DFT (LDA) gives ordered Hf0.5Zr0.5SiSe0.75S0.25 in Cm, no. 8 a calculated gap between the highest occupied and lowest unoccupied levels of 0.000 eV.
DFT-PBEsol gives the (010) surface plane of HfTiCrN3 in Imm2, no. 44 (6.5 Å film) a surface energy of 1.40 J/m^2.
PET-OMat-S (machine-learned potential) predicts that the (11-20) surface plane of La2SbBi in R-3m, no. 166 (6.9 Å film) has a surface energy of 0.88 J/m^2.
DFT-PBE predicts that ordered YSc0.5Al0.5N2 in Cm, no. 8 has a unit-cell parameter a of 10.81 Å, a lattice constant b of 3.240 Å, a c lattice constant of 5.843 Å, a theoretical density of 5.000 g/cm³, a mean NN distance of 2.155 Å and an average nearest-neighbor distance around Al (CN = 6) of 2.289 Å.
LDA (VWN)+SOC gives a (001) film of CdIn2 (about 8 Å thick ({111} on the underlying cubic axes)) (remark: doubtful: the k-mesh, or the interpolation on it, may be too coarse) an electronic density of states near the Fermi level (within about 0.2 eV) of 0.648 states/eV per atom.
DFT-PBE predicts that the (11-20) surface plane of W2NbCN2 in P-6m2, no. 187 (5.8 Å film) has an electronic density of states near the Fermi level (within about 0.2 eV) of 0.488 states/eV per atom.
DFT (LDA) gives the (11-20) surface plane of MoHfN2 in P-6m2, no. 187 (3.6 Å film) (remark: doubtful: it includes the strain energy of another functional's geometry) a surface energy of 1.87 J/m^2.
HSE06@PBE predicts that the (010) surface plane of SnGe2Te3 in Cm, no. 8 (4.2 Å film) has an electron affinity χ of 3.64 eV.
DFT-PBEsol predicts that the (110) surface plane of Ni2CoFe in Pmmm, no. 47 (4.0 Å film) has a mean NN distance of 2.373 Å, a height difference between the highest and lowest nuclei in the film of 1.954 Å and a minimum interatomic distance of 2.351 Å.
DFT (LDA) gives the (100) surface plane of rutile tin(IV) oxide (11.9 Å film) an electron affinity χ of 6.88 eV. In experiments on SnO2 (P42/mnm), the electron affinity is 4.5 eV.
DFT-PBEsol predicts that the (010) surface of GaAlAs2 in Pmc21 (20.8 Å film) has a surface energy of 0.71 J/m^2.
DFT-PBE gives ordered Co2Hf0.5Zr0.5Si2 in P4/mmm, no. 123 an elastic stiffness constant C33 of 326.5 GPa and an elastic stiffness constant C44 of 113.4 GPa.
DFT-PBEsol gives the (110) surface plane of PtLaGe in I4_1md, no. 109 (6.1 Å film) an electronic density of states near the Fermi level (within about 0.2 eV) of 0.708 states/eV per atom.
DFT (LDA) predicts that a neutral Mo vacancy in WMoS2Se2 in P-6m2 (24-atom cell, from the pure elements) has a formation energy E_f of 7.01 eV.
DFT-PBEsol predicts that substitutional P on the O site (next to 2 Al and 1 Sc) in Al2ScGaO6 in Imm2, no. 44 (1 in 24) has a total magnetization of the cell of 1.001 μB and a max. atomic spin moment ms of 0.267 μB.
SevenNet-0 (machine-learned potential) predicts that WMo in P2/m has an E_form of -0.02 eV per atom.